trigonal LaPdCd in P31m, Li atom occupying a Pd lattice site (LiPd) (next to 3 Cd and 6 La), substitution level 1/9
functional: r2SCAN
a-axis length: 7.767 Å
lattice constant c: 4.161 Å
doped-site bond distance d_avg, averaged over the 9 nearest neighbours: 3.155 Å
relative change in volume per atom: 1.036 %

Co3Ag4Cu5 in P3m1
functional: HISS
density of states within about 0.4 eV of the Fermi energy: 0.253 states/eV per atom
spin polarization P close to the Fermi level: -12.32 %
highest spin magnetic moment among all atomic sites: 1.953 μ_B

monoclinic Ca2AlF8 in C2/m, (100)-oriented surface, film 13.1 angstroms in thickness
functional: r2SCAN
density of states within about 0.2 eV of the Fermi energy: 1.007 states/eV per atom

Ni3AsS, (010) film, about 13 Å thick (on the ordered crystal's own axes), with O for the outermost S
functional: GAM
density of states within about 0.2 eV of the Fermi energy: 0.868 states/eV per atom

trigonal PdAl6Ge2 in P31m, neutral H interstitial (H_i), 27-site supercell, all Δμ = 0 relative to the elemental phases
functional: WC
remark: doubtful: it includes the strain energy of another functional's geometry
ΔEf: 0.42 eV

monoclinic CaZnP in C2/m, (001)-oriented surface, film 12.5 angstroms in thickness
functional: rSCAN
conduction band minimum below the vacuum level: 2.06 eV

Fe4Pt2Pd3 in C2/m, (100) surface, 8.0 Å film
functional: r2SCAN+rVV10
density of states within about 0.2 eV of the Fermi energy: 0.760 states/eV per atom
spin polarization P close to the Fermi level: -68.37 %
highest spin magnetic moment among all atomic sites: 3.412 μ_B

Cu3Al in Pmmn, Ag substituting for Cu (site 2 of 2), 1 in 24
functional: r2SCAN
a-axis length: 4.211 Å
b lattice parameter: 5.185 Å
lattice constant c: 4.487 Å
doped-site bond distance d_avg, averaged over the 12 nearest neighbours: 2.644 Å
relative change in volume per atom: 1.654 %

CdZn2Se2Te in P3m1, (11-20) surface, 8.4 Å film
functional: HISS+SOC
ionization energy: 6.26 eV

monoclinic KAuCl2 in C2/m, (100)-oriented surface, film 8.1 angstroms in thickness
functional: HISS+SOC
computed energy gap: 5.55 eV

orthorhombic BeZnSe2 in Pmc2_1
functional: MACE-MPA-0 (machine-learned potential)
atomic volume: 20.6 Å^3/atom

monoclinic Sc5SiS5 in C2/m, Lu atom occupying a Sc lattice site (LuSc) (site 1 of 3), substitution level 1/20
functional: PET-MAD-S 1.6 (machine-learned potential)
substitution energy E_sub: -0.18 eV

H3OBr in R3m, sheet, 2 layers
functional: rVV10
electron effective mass: 0.46 m₀

tetragonal Ca2CuFeO3S in P4/nmm, (100)-oriented surface, film 7.5 angstroms in thickness
functional: HSE06
remark: doubtful
conduction band minimum below the vacuum level: 3.06 eV

BiSb3Se4Te2 in Cm
functional: PET-OMat-S+D3(BJ) (machine-learned potential)
atomic volume: 28.7 Å^3/atom

monoclinic K2ZnTe2 in C2/c, neutral interstitial K (K_i), 30-site supercell, all Δμ = 0 relative to the elemental phases
functional: vdW-DF-C09
remark: doubtful: it includes the strain energy of another functional's geometry
ΔEf: 0.69 eV